Cu<sub>2</sub>O(100) with 5.6 bridging OH/nm² (model of native copper oxide), Mo(C6H6)2 adsorbed, 1.43 nm² supercell by r²SCAN+rVV10 -> nearest-neighbor distance from the molecule's H to surface Cu 2.48 Å, adsorbate net charge from Bader analysis 0.02 e
Cu (111), bare, tetrakis(dimethylamido)hafnium adsorbed on a full inhibitor layer of trichloro(propyl)silane (bound by Si(nPr)Cl3 → SiC3H7Cl2* + Cl*; 2.0 per nm²), less one molecule per cell,, 1.48 nm² supercell by r²SCAN+rVV10 -> nearest-neighbor distance from the molecule's H to surface Cu 2.03 Å, Δz of the precursor's Hf from the undisturbed layer's top heavy atom, positive above it 0.6 Å, adsorbate net charge from Bader analysis 0.17 e